1. PaRhGa2 in Cmcm, No. 63: r²SCAN net magnetization 0.00 Bohr magnetons per atom
2. Pb2GeS4 in P21/c: HSE theoretical VBM–CBM gap 2.66 eV [lab value: band gap = 2.29 eV (α, monoclinic)]
3. TiVB4 in P6/mmm, No. 191: GGA-PBEsol ρ(300 K) 7.4 μΩ·cm
4. Hg2InSe3Br in P1, No. 1: r2SCAN+rVV10 heat of formation -0.47 eV/atom
5. NaPOS2 in P21, No. 4: HSE theoretical VBM–CBM gap 5.07 eV
6. zinc phosphorus triselenide (Zn2P2Se6) in R-3, No. 148: rev-vdW-DF2 volume per atom 22.9 A^3/atom
7. AgBiGe3Te5 in R3m, No. 160, temperature: 600: PET-OMat, anharmonic (SCPH), on a structure that the potential relaxed and DFT didn't static frequency of the softest supercell mode at 600 K from SCPH with an MLIP -7 cm⁻¹, SCPH static frequency of the lowest cell-doubling phonon at 600 K with an MLIP -7 cm⁻¹, static frequency of the lowest Γ-point optical phonon at 600 K from SCPH with a machine-learned potential 23 cm⁻¹, static ω(Γ) of the lowest optical mode, if IR-active, at T = 600 K (SCPH, MLIP) 23 cm⁻¹, SCPH anharmonicity score at 600 K computed with a machine-learned interatomic potential 0.55, volume at 600 K from SCPH with a machine-learned potential 29.80 A^3/atom
8. GaSBr in Pnma, No. 62: r2SCAN+rVV10 heat of formation -0.85 eV/atom